Computed values

Calculations on K₄Ta₃BiO₁₂ (space group Im3̄m) with HLE17 yield a calculated width of the largest electronic gap close to E_F of 0.688 eV and a calculated energy gap between occupied and unoccupied states of 0.688 eV. With HSE06+D3(BJ), we obtain for the point defect Bi_{Po} in PoSbBr (space group P3m1) (1 in 9) a calculated width of the largest electronic gap close to E_F of 0.466 eV and a calculated energy gap between occupied and unoccupied states of 0.000 eV. Calculations on akimotoite (MgSiO3) (space group R-3) with HISS yield a calculated width of the largest electronic gap close to E_F of 9.677 eV and a calculated energy gap between occupied and unoccupied states of 9.677 eV. When MgSiO3 (enstatite, Pbca) is measured, the band gap is 8.8 eV (300 K, normal-incidence specular reflectance). Calculations on the point defect N_{O} (site 4 of 4) in BaPbHf₂O₆ (space group Pmm2) (16.7% N) with HSEsol yield a calculated width of the largest electronic gap close to E_F of 1.122 eV, a calculated energy gap between occupied and unoccupied states of 0.000 eV, a total spin moment m_s of the cell of 1 Bohr magnetons and a largest atomic spin magnetic moment of 0.576 Bohr magnetons. With HISS, we obtain for InGa₂TeSe₂ (space group P1) a calculated width of the largest electronic gap close to E_F of 1.560 eV and a calculated energy gap between occupied and unoccupied states of 1.560 eV. With HSE06+D3(BJ), we obtain for the neutral point defect V_{F} (site 1 of 2) in NbS₂F₂ (space group P1̄) (30-atom cell) (remark: doubtful) a calculated width of the largest electronic gap close to E_F of 1.541 eV. With r²SCAN, we obtain for the point defect Te_{I} in RbKBrI (space group P4/mmm) (1 in 8) a calculated width of the largest electronic gap close to E_F of 3.130 eV and a calculated energy gap between occupied and unoccupied states of 0.646 eV. Calculations on the neutral point defect V_{Fe} in FeAlF₆ (space group P3̄1c) (48-atom cell) with HSE (remark: doubtful) yield a calculated width of the largest electronic gap close to E_F of 3.014 eV. Calculations on a neutral Ti vacancy (site 1 of 2) in SrPbTi2O6 (space group P-1) (40-atom cell) with HSE yield a calculated width of the largest electronic gap close to E_F of 1.417 eV, a calculated energy gap between occupied and unoccupied states of 1.212 eV, a total spin moment m_s of the cell of 2 Bohr magnetons and a largest atomic spin magnetic moment of 0.900 Bohr magnetons. As measured, Pb0.5Sr0.5TiO3 (alloy) has an optical gap of 3.55 eV (film). Calculations on the neutral point defect Hg_{Zn} (next to 2 S and 2 Se) in HgZn₃SSe₃ (space group P1) (32-atom cell) with HSE yield a calculated width of the largest electronic gap close to E_F of 1.437 eV and a calculated energy gap between occupied and unoccupied states of 1.437 eV. Calculations on O substituting for S (4-fold site) in Mo3S4 (space group R-3) (1 in 16) with HSE (remark: doubtful: the cell isn't fully relaxed) yield a calculated width of the largest electronic gap close to E_F of 0.485 eV and a calculated energy gap between occupied and unoccupied states of 0.000 eV. When undoped Mo3S4 (Mo6PbS8 type, R-3) is measured, the band gap is 0 eV (a metal, no gap). Calculations on the point defect Al_{In} in BiInO₃ (space group Pnma) (1 in 8) with GGA-PBEsol yield a calculated width of the largest electronic gap close to E_F of 2.616 eV and a calculated energy gap between occupied and unoccupied states of 2.616 eV. Calculations on the point defect Cu_{Bi} in rhombohedral perovskite BiAlO₃ (1 in 8) with r²SCAN yield a calculated width of the largest electronic gap close to E_F of 2.837 eV and a calculated energy gap between occupied and unoccupied states of 0.401 eV. With HSE, we obtain for the neutral point defect V_{Pb} in double perovskite Pb₂CoTeO₆ (space group C2/m) (30-atom cell) a calculated width of the largest electronic gap close to E_F of 0.855 eV, a calculated energy gap between occupied and unoccupied states of 0.572 eV, a total spin moment m_s of the cell of 11 Bohr magnetons and a largest atomic spin magnetic moment of 3.021 Bohr magnetons. With HSE, we obtain for the point defect Te_{P} in paraelectric SnPS₃ (1 in 8) a calculated width of the largest electronic gap close to E_F of 1.196 eV, a calculated energy gap between occupied and unoccupied states of 1.119 eV, a total spin moment m_s of the cell of 1 Bohr magnetons and a largest atomic spin magnetic moment of 0.381 Bohr magnetons. Calculations on the neutral point defect Sb_{Co} (7-fold site) in Nb₄Co₅Sb₅ (space group I4̄) (28-atom cell) with HSE (remark: doubtful: a hybrid seldom loses a moment, so this one has probably kept a false state from its start) yield a calculated width of the largest electronic gap close to E_F of 0.381 eV, a calculated energy gap between occupied and unoccupied states of 0.000 eV, a total spin moment m_s of the cell of 0.000 Bohr magnetons and a largest atomic spin magnetic moment of 0.029 Bohr magnetons. Calculations on the point defect Ge_{Si} (site 4 of 4) in ordered Sr₁.₂₅Ca₀.₇₅Si (space group Pm) (1 in 8) with HSE yield a calculated width of the largest electronic gap close to E_F of 0.837 eV and a calculated energy gap between occupied and unoccupied states of 0.837 eV. Calculations on the neutral point defect V_{K} in KB₂TaO₆ (space group Pmn2₁) (40-atom cell) with TASK yield a calculated width of the largest electronic gap close to E_F of 4.929 eV and a calculated energy gap between occupied and unoccupied states of 0.000 eV. With HSE, we obtain for Ge substituting for Al (site 1 of 3) in GaAl3Sb4 (space group Cc) (1 in 12) a calculated width of the largest electronic gap close to E_F of 0.749 eV and a calculated energy gap between occupied and unoccupied states of 0.000 eV. Calculations on the neutral point defect Al_{Ga} (next to 1 As and 3 P) in Ga₃Al₅P₄As₄ (space group R3m) (48-atom cell) with r²SCAN yield a calculated width of the largest electronic gap close to E_F of 1.382 eV and a calculated energy gap between occupied and unoccupied states of 1.382 eV. Calculations on sodalite-type Ca₄Al₆O₁₃ with DD-RSH-CAM yield a calculated width of the largest electronic gap close to E_F of 7.974 eV and a calculated energy gap between occupied and unoccupied states of 7.974 eV. With r2SCAN+SOC, we obtain for the point defect Se_{P} (site 2 of 2) in Ga₄NP₃ (space group Pmm2) (1 in 12) a calculated width of the largest electronic gap close to E_F of 0.383 eV and a calculated energy gap between occupied and unoccupied states of 0.000 eV. With MS0, we obtain for Ga₄P₂AsSb (space group P222₁) a calculated width of the largest electronic gap close to E_F of 0.915 eV and a calculated energy gap between occupied and unoccupied states of 0.915 eV. With HSE, we obtain for a neutral As vacancy (next to 4 Ga) in Ga5AlAs2Sb4 (space group Cm) (36-atom cell) (remark: doubtful: a label or description may not fit the structure that was computed) a calculated width of the largest electronic gap close to E_F of 0.204 eV and a calculated energy gap between occupied and unoccupied states of 0.000 eV.